Calculated properties

| Compound | Symmetry | Case | Functional | Remark | Result | expt. |
|---|---|---|---|---|---|---|
| cubic perovskite strontium stannate | - | - | r2SCAN | - | density 6.31 g/cc; decomposition energy (negative if stable) 35 meV per atom; atomisation energy per atom 5.16 eV/atom | SrSnO3 (orthorhombic, Pnma): density 6.56 g/cm³ (powder, X-ray density) |
| diopside (calcium magnesium metasilicate) | - | - | MPB, on r²SCAN with the gap of HSE06 | - | shortest anomalous-dispersion wavelength λ_min of a waveguide 572 nm | - |
| orthorhombic Bi2TiO5 | Cmc21 | temperature: 300, mass of: Bi, mass: 47.9 | Boltzmann equation in r²SCAN, with Bi's mass set to 47.9 | - | Tr(κph)/3 at T = 300 K from the phonon Boltzmann equation at the r2SCAN level, with one atomic species assigned a different mass 1.74 W m⁻¹ K⁻¹; maximum directional κL at 300 K from the r2SCAN phonon Boltzmann transport equation with one element's mass modified 1.92 W m⁻¹ K⁻¹; lowest directional κL at 300 K (r2SCAN, phonon BTE, mass of one element altered) 1.58 W m⁻¹ K⁻¹; κ_lat anisotropy ratio (max/min) at 300 K from the r2SCAN phonon BTE with mass substitution on a single element 1.21; κ_lat (avg., isotopically pure, 300 K, r2SCAN-BTE, mass of one element modified) 1.74 W m⁻¹ K⁻¹; mean phonon Γ/ω at 300 K (r2SCAN BTE, atomic mass of one species altered) 6.89 % | - |
| cubic Mo3Al2C | P4132 | (321) facet | r2SCAN | - | surface energy per unit area 2.35 J/m² | - |
| orthorhombic CaPbZr2O6 | Pmc21 | (011) facet | r2SCAN | - | surface energy per unit area 1.11 J/m² | - |
| CdBeO2 | I-42d | - | r2SCAN | - | modulus of rigidity (G) 61 GPa; elastic modulus (E) 162 GPa | - |
| tetragonal Sr2MnSbO6 | I4/m | - | r2SCAN | the magnetic order is undecided | maximum local moment m_max 3.26 Bohr magnetons; μ_0M_s 0.37 T; energy by which FM order is favored over the best competing order 3 meV per magnetic atom | - |
| cubic In4GeSe4 | Pa-3 | - | r²SCAN+rVV10 | - | modulus of rigidity (G) 17 GPa; elastic modulus (E) 43 GPa | - |
| monoclinic WTeSe | C2/m | - | r²SCAN+rVV10 | - | mean atomic volume 23.9 Å^3/atom | - |
| Ca2BiH | P4/nmm | - | G0W0@r²SCAN, with spin-orbit coupling where it matters, at 300 K | - | G0W0 hole density-of-states effective mass 0.55 m_0 | - |
| Ag2HgGeS4 | Pna21 | (210) surface | r2SCAN | - | surface energy per unit area 0.22 J/m² | - |
| orthorhombic SrMg2Zn3 | Cmmm | spin-orbit: if heavy | r²SCAN with the coupling to phonons | - | electronic heat capacity coefficient calculated with r2SCAN, after any correction for spin-orbit interaction 6.85 mJ/(mol K²) | - |
| orthorhombic ScCuSi | Pnma | - | r2SCAN | - | heat of formation -0.69 eV/atom | - |
| Al2SiSe | I-42d | - | r2SCAN | - | κ_lat along the a axis at 300 K from the phonon Boltzmann equation in r2SCAN 18.44 W m⁻¹ K⁻¹; lattice contribution to the thermal conductivity along b at 300 K (Boltzmann transport, r2SCAN meta-GGA) 18.44 W m⁻¹ K⁻¹; κL along c at 300 K (r2SCAN-BTE) 17.42 W m⁻¹ K⁻¹; phonon mean free path at which the normalized cumulative κL reaches 0.5 (BTE with r2SCAN, T = 300 K) 118.7 nm; average lattice thermal conductivity κL at 300 K without isotope scattering (Boltzmann transport equation, r2SCAN) 18.95 W m⁻¹ K⁻¹; proportion of heat-carrying phonon scattering due to four-phonon interactions in an r2SCAN BTE calculation at 300 K 7.6 % | - |
| tetragonal V2B | I4/m | (110) facet | r2SCAN | - | surface energy per unit area 3.69 J/m² | - |
| rhombohedral Bi2Te2S | R-3m | - | strained cells' levels (r²SCAN, without spin-orbit coupling) | - | valence-band deformation potential 5.9 eV | - |
| tetragonal Mg30CoAlO32 | P4/mmm | - | r²SCAN+U | - | density 3.71 g/cc; decomposition energy (negative if stable) 27 meV per atom | - |
| tetragonal CuBe2GaTe4 | I-42m | (111) facet | r2SCAN | may be polar | surface energy per unit area 0.54 J/m² | - |
| tetragonal ordered CdSe0.2S0.8 | I-4 | temperature: 600, bands: hse06, carriers: holes, doping: 19 | AMSET without the carriers' screening of phonons (r²SCAN's bands fitted to HSE06's, with spin-orbit coupling) | - | AMSET thermopower at 600 K for 10¹⁹ cm⁻³ hole doping 456 μV K⁻¹; maximum p-type power factor at 600 K from AMSET 12.0 μW/(cm K²); AMSET best-axis power factor S²σ at optimal hole doping at 600 K 12.3 μW/(cm K²); ratio of the maximum p-type power factor along the best axis to the worst-axis power factor at the same carrier concentration (AMSET, 600 K) 1.0; dimensionless figure of merit at 600 K, optimized over hole concentration, for an assumed phonon thermal conductivity 0.45 | - |
| LiPbHoSe3 | Pnma | - | r²SCAN+rVV10 | - | heat of formation -1.46 eV/atom | - |
| monoclinic BiTa3O9 | P21/m | - | HSE06 | - | calculated direct band gap 4.27 eV; density 8.82 g/cc; decomposition energy (negative if stable) 12 meV per atom | - |
| trigonal SrZn7O8 | P3m1 | gap: HSE06, wavelength: 532, thickness: 500 | r2SCAN | - | calculated Kane energy at the minimum direct band gap 4.80 eV | - |
| triclinic dysprosium tantalate | P-1 | - | r2SCAN | 4f moments left out | magnetic moment per atom 0.00 μB/atom | - |
| trigonal Bi4MgTe7 | P-3m1 | - | r²SCAN+rVV10 | - | modulus of rigidity (G) 19 GPa; elastic modulus (E) 47 GPa | - |
| orthorhombic LiPd2Ag3 | Cmmm | - | r²SCAN+rVV10 | - | bulk modulus K 115 GPa | - |
| tetragonal BeCdGe2P4 | I-4 | - | r²SCANh | without LO-TO splitting | ω_max(Γ) 525 cm-1 | - |
| orthorhombic barium yttrium oxide | Pnma | - | evGW0 from r²SCAN | - | lowest direct quasiparticle bandgap at the evGW₀ level 5.72 eV | - |
| tetragonal SrAu2S2 | I41/amd | - | r2SCAN | - | bulk modulus K 42 GPa | - |
| rhombohedral Th3PN3 | R3m | temperature: 300 | r2SCAN | - | κL along c at 300 K (r2SCAN-BTE) 5.58 W m⁻¹ K⁻¹ | - |
| AuBe5-type ZrCu5 | - | - | linear response in r²SCAN | - | λep 0.47 | - |
| monoclinic In2Te2S | Cc | temperature: 300 | r²SCAN+rVV10 | - | κL along c at 300 K (r2SCAN-BTE) 2.74 W m⁻¹ K⁻¹ | - |
| tetragonal Hg4BeIn2Te8 | I-4m2 | - | r²SCAN+rVV10 | - | magnetic moment per atom 0.00 μB/atom | - |